| Formula | Symmetry | Theory | Result |
|---|---|---|---|
| CoNi8Cu2 | C2/m | DFT (r2SCAN) | net spin moment 0.66 Bohr magnetons per atom |
| K2IrOs3O12 | C2 | DFT (r2SCAN) | Ir 5d PDOS at EF (states/eV/Ir atom) 0.92; Os 5d PDOS at EF (states/eV/Os atom) 0.69; O 2p PDOS at EF (states/eV/O atom) 0.23 |
| tetragonal NbV2Ir3 | P4/mmm | DFT (r2SCAN) | Drude plasma energy ħΩ_p 5.96 eV; root-mean-square Fermi velocity 4.99 ×10⁵ m/s; ρλ 7.71 ×10⁻¹⁶ Ω m²; min. plasma freq. 4.85 eV; ωp,max 6.44 eV; product of resistivity and electron mean free path along the most favourable axis 6.56 ×10⁻¹⁶ Ω m² |
| orthorhombic PbIn2S4 | Pnma | r²SCAN shifted to the HSE06 gap | computed optical absorption onset relative to Eg 0.38 eV; direct absorption onset at α = 10 μm⁻¹ 2.73 eV; absorption coefficient at 589 nm from direct transitions 0.00 per μm; ideal PCE at 0.5 μm absorber thickness (direct transitions only) 10.3 % |